Computed values

Crystal, Space group, System, Theory, Maximum directional lattice thermal conductivity at 300 K from the Boltzmann transport equation with r2SCAN [W/m·K], Mean κ_lat at 300 K with no phonon–isotope scattering (r2SCAN phonon BTE) [W/m·K], Fractional four-phonon contribution to the inverse lifetime of heat-carrying phonons at 300 K from Boltzmann transport theory at the r2SCAN level [%], "Phonon mean-free-path at a normalised accumulated thermal conductivity of 0.5 at 300 K (Peierls–Boltzmann equation, r²SCAN) [nm]", Lattice thermal conductivity along the a axis at 300 K from the Boltzmann transport equation with r2SCAN [W/m·K], "κ_L along b at 300 K (r2SCAN, phonon BTE) [W/m·K]"
Ti2Lu2O7, No. 12, temperature: 300, r²SCAN, 6.23, 5.82, 9.7, 44.9, 5.93, 5.60